Compound	Space group	Functional	Result
monoclinic ScSeO4	Pc, No. 7	DFT-r2SCAN	mean atoms-in-molecules (AIM) basin volume for Sc 9.2 Å³; mean atoms-in-molecules (AIM) basin volume for Se 11.4 Å³; mean atoms-in-molecules (AIM) basin volume for O 16.0 Å³
hexagonal SrGaGe	P63/mmc, No. 194	DFT-r2SCAN	mean atoms-in-molecules (AIM) basin volume for Sr 20.1 Å³; mean atoms-in-molecules (AIM) basin volume for Ga 23.8 Å³; mean atoms-in-molecules (AIM) basin volume for Ge 30.8 Å³
hexagonal Sc6GaSb2	P-62m, No. 189	DFT-r2SCAN	mean atoms-in-molecules (AIM) basin volume for Sc 14.6 Å³; mean atoms-in-molecules (AIM) basin volume for Ga 36.3 Å³; mean atoms-in-molecules (AIM) basin volume for Sb 41.1 Å³
monoclinic Ba2CuMgV2F14	C2/c, No. 15	r2SCAN+U	mean atoms-in-molecules (AIM) basin volume for Ba 23.0 Å³; mean atoms-in-molecules (AIM) basin volume for Cu 9.3 Å³; mean atoms-in-molecules (AIM) basin volume for Mg 5.1 Å³; mean atoms-in-molecules (AIM) basin volume for V 7.7 Å³; mean atoms-in-molecules (AIM) basin volume for F 13.4 Å³
orthorhombic BaMgSi	Pnma, No. 62	DFT-r2SCAN	mean atoms-in-molecules (AIM) basin volume for Ba 28.9 Å³; mean atoms-in-molecules (AIM) basin volume for Mg 8.9 Å³; mean atoms-in-molecules (AIM) basin volume for Si 46.0 Å³
orthorhombic CaZnGa	Pnma, No. 62	DFT-r2SCAN	mean atoms-in-molecules (AIM) basin volume for Ca 14.3 Å³; mean atoms-in-molecules (AIM) basin volume for Zn 21.9 Å³; mean atoms-in-molecules (AIM) basin volume for Ga 25.8 Å³
potassium chlorate phase II	-	DFT-r2SCAN	mean atoms-in-molecules (AIM) basin volume for K 20.3 Å³; mean atoms-in-molecules (AIM) basin volume for Cl 10.7 Å³; mean atoms-in-molecules (AIM) basin volume for O 16.7 Å³
orthorhombic Y2Fe2Al	Immm, No. 71	DFT-r2SCAN	mean atoms-in-molecules (AIM) basin volume for Y 17.1 Å³; mean atoms-in-molecules (AIM) basin volume for Fe 23.4 Å³; mean atoms-in-molecules (AIM) basin volume for Al 19.4 Å³